Compound & Symmetry & System & Theory & Remark & Substitution energy [eV] \\
\hline
Ga$_{2}$AlSb$_{3}$ & No. 157 & Pb at the Al position, sublattice concentration 1/6 & GGA-PBEsol & doubtful & 1.1 \\
CaTi$_{2}$O$_{4}$ & No. 63 & Sb at the Ti position, sublattice concentration 1/12 & r²SCAN & doubtful: two programs disagree under PBEsol & 6.7 \\
InAl4AsSb4 & R3m & Sn substituting for In, 1 in 4 & r²SCAN & - & 1.1 \\
AgAl$_{7}$ & No. 225 & Sn at the Al position (next to 2 Ag and 10 Al), sublattice concentration 1/28 & HSE06 & - & 0.7 \\
LaScCu4 & Cmmm & Co substituting for Cu, 1 in 16 & r2SCAN+rVV10 & doubtful: it includes the strain energy of another functional's geometry & 0.7 \\
Na2SrSnCl6 & R3 & K substituting for Na (site 1 of 2), 1 in 8 & GGA-PBEsol & - & -0.2 \\
TiIrCo$_{4}$ & No. 216 & Rh at the Co position, sublattice concentration 1/16 & GGA-PBEsol & - & 0.5 \\
TiRhAs & No. 157 & W at the Ti position, sublattice concentration 1/9 & r2SCAN+rVV10 & doubtful: it includes the strain energy of another functional's geometry & 2.7 \\
BeAg2SnTe4 & I-42m & Pb dopant on an Ag site (PbAg), 1/8 substitution & LDA & doubtful: it includes the strain energy of another functional's geometry & 0.6 \\
MnRhP & No. 157 & Cu at the Rh position, sublattice concentration 1/9 & GGA-PBEsol & - & 1.1 \\
Hf$_{3}$N$_{2}$O$_{3}$ & No. 8 & P at the N position (site 1 of 4), sublattice concentration 1/8 & HSE06 & doubtful: it includes the strain energy of another functional's geometry & 4.2 \\
Sr3Al2Sn4 & C2/m & In substituting for Al, 1 in 6 & MS2 & doubtful: it includes the strain energy of another functional's geometry & 0.0 \\
Sr3TaAl2O9 & P-3m1 & Hf substituting for Sr (site 2 of 2), 1 in 9 & PET-MAD-S 1.6 (machine-learned potential) & - & -4.2 \\
Mg$_{3}$Rh$_{3}$Bi & No. 166 & Ge at the Bi position, sublattice concentration 1/4 & TM & doubtful: it includes the strain energy of another functional's geometry & -1.1 \\
Ca$_{3}$Cu$_{2}$Ni$_{2}$As$_{4}$ & No. 164 & Hf at the Ca position (next to 6 As and 6 Cu), sublattice concentration 1/9 & r²SCAN & - & 1.7 \\
Ge$_{8}$SiC & No. 44 & Sb at the Si position, sublattice concentration 1/5 & r2SCAN+rVV10 & doubtful: it includes the strain energy of another functional's geometry & 0.8 \\
RhCu$_{8}$ & No. 139 & Li at the Cu position (next to 10 Cu and 2 Rh), sublattice concentration 1/24 & r2SCAN+SOC & doubtful: it includes the strain energy of another functional's geometry & -0.2 \\
Bi$_{3}$SbS$_{2}$Te$_{4}$ & No. 6 & P at the Sb position, sublattice concentration 1/4 & LDA & doubtful: it includes the strain energy of another functional's geometry & 0.9 \\
beta-moly disilicide & No. 180 & Pd at the Si position, sublattice concentration 1/18 & r2SCAN+D3(BJ)-ATM & - & 1.1 \\
Heusler MnFe$_{2}$Si & - & Ru at the Fe position, sublattice concentration 1/16 & WC & doubtful: it includes the strain energy of another functional's geometry & 0.0 \\
B-diniobium pentoxide & No. 15 & Lu at the Nb position, sublattice concentration 1/8 & GGA-PBEsol & - & 3.1 \\
AgZn2MnS4 & I-42m & Al substituting for Zn, 1 in 8 & MACE-MPA-0 (machine-learned potential) & - & -1.4 \\
Sc$_{4}$SSe$_{5}$ & No. 12 & P at the Se position (site 1 of 3), sublattice concentration 1/15 & GGA-PBEsol & doubtful: it relaxed to a cell whose proportions differ from the given one's by over 8% & 1.7 \\
GdCu2O4 & I41/a & Br substituting for O, 1 in 16 & r²SCAN & doubtful: it includes the strain energy of another functional's geometry & 3.1 \\
Ti$_{12}$ZnGa$_{3}$ & No. 123 & In at the Ga position (site 2 of 2), sublattice concentration 1/6 & GGA-PBEsol & - & 0.9 \\
Ti$_{2}$Pt$_{2}$NiCuAl$_{2}$ & No. 115 & Mn at the Cu position, sublattice concentration 1/4 & BEEF-vdW & doubtful: it includes the strain energy of another functional's geometry & -0.2 \\
Hf$_{2}$AsP & No. 166 & Zr at the Hf position, sublattice concentration 1/32 & MACE-MPA-0 (machine-learned potential) & - & -0.3 \\
B5N4As & Imm2 & Ge substituting for B (next to 3 N), 1 in 25 & AM05 & doubtful: it includes the strain energy of another functional's geometry & 5.1 \\
BaYB$_{12}$ & No. 225 & K at the Ba position, sublattice concentration 1/4 & r2SCAN+SOC & - & 1.6 \\
K$_{2}$B$_{2}$ZrO$_{6}$ & No. 166 & Sr at the K position, sublattice concentration 1/8 & r2SCAN+D3(BJ)-ATM & - & 0.1 \\
Fe$_{2}$AlSi & No. 123 & Mn at the Fe position, sublattice concentration 1/16 & PET-OMat-S (machine-learned potential) & - & 0.2 \\
Hf$_{3}$RhCu$_{2}$Al$_{3}$ & No. 157 & Ga at the Al position, sublattice concentration 1/9 & LDA & doubtful: it includes the strain energy of another functional's geometry & 0.0 \\